Computed values

The reaction O-[C5H13O2Si]* + Hf(OtBu)4 → O-Hf(OtBu)3* + [C5H13O2Si]OtBu (Hf(OtBu)4 = tetrakis(tert-butoxo)hafnium) at a full inhibitor layer of trimethoxy(propyl)silane (bound by Si(nPr)(OMe)3 + H* → SiC5H13O2* + CH4O; 2.8 per nm²) on amorphous SiO2 with 4.1 OH per nm² (1.45 nm² cell, gas at 10 Pa) was studied in transition-state theory on optB88-vdW//r²SCAN+rVV10 (remark: not checked against measurements; from a constrained structure, not a true saddle; one patch of a glass that a learned potential made; the slab has a lower form; with estimated vibrations), where its log10 of the rate constant from the adsorbed state in s⁻¹ at 250 °C equals -43.4.